{"compound": "C at an interstitial site near the interface between (11-20)-oriented 4H-SiC and its SiO2 overlayer", "system": "interface 2, 0.7 Å into a-SiO2, charge +2: bonded to 1 C + 1 O, charge -2: bonded to 1 O + 2 Si", "method": "HSE06", "remark": "one site in one model; this method missed its lab check", "isotropic O-17 hyperfine coupling of the atom with the most spin (charge state +1) [MHz]": -34.4}